Calculated properties

bare tungsten(110), reaction MoO2Cl2 → MoO2Cl* + Cl* at a full inhibitor layer of aniline (bound by aniline → C6H6N* + ½ H2; 2.0 per nm²), less one molecule per cell,, 1.48 nm² cell
functional: r²SCAN+rVV10
remark: an unconfirmed saddle
Bader charge of the reacting W atom at the transition state: 0.29 e
Bader charge of the reacting Mo atom at the transition state: 1.34 e
Bader charge of the reacting Cl atom at the transition state: -0.66 e